Simulation summary

germanium (P63/mmc), hexagonal-diamond structure, in tension along [10-10], other stresses relaxed | HSE06 on r²SCAN geometries (remark: the same calculation in r2SCAN missed its lab check) | ideal tensile strength estimated at the r2SCAN peak strain 15.6 GPa
CaO (Fm-3m), in tension along [100], other stresses relaxed | r²SCAN (remark: this method missed its lab check; in r2SCAN an instability sets in before the peak) | ideal tensile strength (first maximum of the true stress) 13.0 GPa | theoretical strength as a fraction of the modulus of elasticity E 0.063